Simulation summary

- e + IrBr(CO)2 → CO + IrBr(CO)+ + 2e (dissociative ionization, gas phase): CCSD(T)//ωB97X-D3(BJ) (remark: not checked against measurements) thermochemical onset at 0 K 11.53 eV
- gas-phase dissociative electron attachment e⁻ + ZrCp(OH) → Zr(OH) + Cp⁻: ωB97M-V//ωB97X-D3(BJ) (remark: not checked against measurements) thermochemical onset at 0 K 2.69 eV
- gas-phase dissociative ionization e⁻ + ZnCl2(PMe3) → ZnCl2 + PMe3⁺ + 2 e⁻: ωB97M-V//ωB97X-D3(BJ) (remark: not checked against measurements) thermochemical onset at 0 K 8.80 eV
- the gas-phase dissociative ionization e⁻ + GaMeI → GaMe + I⁺ + 2 e⁻: PBE0-D3(BJ)//ωB97X-D3(BJ) (remark: not checked against measurements) thermochemical onset at 0 K 12.23 eV